Calculated properties

Ba2ZrTaO6 (space group Fm-3m, cubic) was studied in r²SCAN, where its average volume per atom equals 14.3 A^3/atom.
C17H14ClNO2 (space group P-1, triclinic) was studied in r²SCAN+rVV10, where its mean net atomic charge of C from Bader analysis equals 0.11 e, its mean net atomic charge of H from Bader analysis equals 0.07 e, its mean net atomic charge of O from Bader analysis equals -0.95 e, its mean net atomic charge of N from Bader analysis equals -0.64 e and its mean net atomic charge of Cl from Bader analysis equals -0.26 e.
Within r²SCAN, MoNiPt (space group Imm2, orthorhombic) is found to have a bare plasma frequency ω_pl of 5.30 eV, a square root of the mean-square Fermi velocity of 4.76 ×10⁵ m/s, a ρλ of 9.04 ×10⁻¹⁶ Ω m², a smallest intraband plasma frequency of 3.82 eV, a highest plasma frequency ω_p in any direction of 6.82 eV and a ρλ along the most favorable axis of 5.82 ×10⁻¹⁶ Ω m².
Fr2NpO3 (space group Cmc2_1, orthorhombic) was studied in r²SCAN+rVV10, where its average volume per atom equals 24.4 A^3/atom.